When Pb2CdSnTe4 (Imma) (Imma order with 62% unlike pairs) is calculated with PET-OMat-S (machine-learned potential), the average volume per atom is 33.1 A^3/atom.

When Mo₅Ta₂ (I4/mmm) is calculated with DFT (LDA), the average volume per atom is 15.7 A^3/atom.